Calculated properties

Q: What does r²SCAN+rVV10 with HSE06 band edges give for a cubic TiN(100) contact to orthorhombic P(010) (remark: this method failed a lab check: a barrier's change between two metals on one substrate)?
A: The Φ_Bn is 0.121 eV and the Φ_Bp is 0.272 eV.

Q: What does r²SCAN+rVV10 with HSE06 band edges give for monolayer TiS3 on Mo(100) (remark: the sheet didn't stay whole; this method failed a lab check: a barrier's change between two contacts, against spectra)?
A: The Φ_Bn is 0.00620 eV and the Φ_Bp is 1.11 eV.